Computed values

MoNi2Si2 (P4/mbm, no. 127); r²SCAN; ρλ figure of merit along the worst transport axis: 56.0 ×10⁻¹⁶ Ω m²
(NH4)2In2B2P4O16(OH)2 (P-1); r²SCAN; second-order elastic constant C44: 36.1 GPa; second-order elastic constant C55: 37.3 GPa; second-order elastic constant C66: 43.9 GPa; second-order elastic constant C14: -8.6 GPa; second-order elastic constant C15: -0.4 GPa; second-order elastic constant C16: -1.4 GPa